Computed values

formula & space group & system & functional & remark & result \\
\hline
Hf6O & P-31m & - & HSE06 & - & lowest optical phonon at the zone centre (negative if imaginary) 95.93 cm⁻¹ \\
KHI2 & I4/mcm, tetragonal & - & HLE17 & - & mean electron mass 1.05 m_e \\
SnNiAg & P4/nmm, tetragonal & - & MACE-MPA-0 (machine-learned potential) & - & lowest optical phonon at the zone centre (negative if imaginary) 59.06 cm⁻¹ \\
LuLaS2 & R3m, rhombohedral & - & AM05 & - & energy of formation -1.95 eV/atom \\
SnAu2 & I4/mmm, tetragonal & - & PET-OMAD-S (machine-learned potential) & - & shear modulus (Hill average) 16.17 GPa; Young's modulus (Hill average) 46.14 GPa; elastic constant C11 104.8 GPa; elastic constant C12 97.53 GPa; elastic constant C13 99.57 GPa; elastic constant C33 178.9 GPa \\
GaIn2N3 & P-3m1, trigonal & uniaxially strained by -0.75% along [0001] & PBEsol & - & energy relative to the unstrained cell 0.755 meV/atom; uniaxial stress, positive in tension -2.617 GPa \\
Mg4Al3GaAs4O4 & P1 & - & r2SCAN & without LO-TO splitting & top optical phonon 608 cm-1 \\
GaMo2C & P-6m2, hexagonal & - & PET-OMAD-S (machine-learned potential) & - & bulk modulus 213 GPa \\